First-principles data

PBEsol run on bare β-Si3N4(0001), band of the Si-N stretch of N bonded to Hf and two Si (mixed with the Hf-N stretch of N bonded to Hf and two Si; skeletal bend at Si bonded to four N; one mode per cell) at the reacting site after the step Hf(NEtMe)4 → Hf(NEtMe)3* + NEtMe*, 1.5 nm² cell (remark: such values missed their lab check in r2SCAN+rVV10; the product may have lower forms; less sure, as it couples to atoms that were held) finished: vibrational frequency in the harmonic approximation = 742 cm^-1
HSE06 at r²SCAN's lattice run on α-quartz silica (P3_221), C–H defect pair (C_Si–H_i), charge +1, C1 symmetry, local vibrational mode: the highest of 6, mainly a stretch of O-H finished: vibrational frequency in the harmonic approximation = 3754 cm^-1